PBEsol on r2SCAN+rVV10 geometries run on perovskite SrTiO3 with 1 substitutional Al_Ti and 1 interstitial H in 4 formula units, lowest-energy configuration found, zero stress, space group P1, pseudocubic axes with a ≤ b ≤ c (remark: not checked against measurements) finished: mean Born effective charge of H along a = 0.73 e, mean Born effective charge of H along b = 0.33 e, mean Born effective charge of H along c = 0.86 e